Crystal  Space group  System  Theory  Result
CdHg2Mg2S5  I-4m2  -  PBE+D3  lowest optical phonon at the zone centre (negative if imaginary) 22.47 cm⁻¹
ordered Hf0.5Ti0.5Si2(010)  Amm2  5.4 Å thin film  DFT-PBEsol  density of states within about 0.2 eV of the Fermi level 0.827 states/eV per atom
scheelite-type lead molybdate  -  point defect Mo_i[0], 24-atom supercell, elemental reference states  DFT-PBEsol  formation energy 1.95 eV
GeNiPdSi(110)  Pmm2  4.7 Å thin film  DFT-r2SCAN  work function 4.72 eV